Computed values

DFT (r2SCAN) predicts that Ba2MgIn3 (space group Cm) (at 1.5 GPa) has a volume per atom of 31.6 A^3/atom.
rVV10 predicts that the zirconium titanium telluride ZrTiTe4 (space group P2/m) (+2.4% isotropic strain within the (100) plane) has a volume per atom of 30.6 A^3/atom.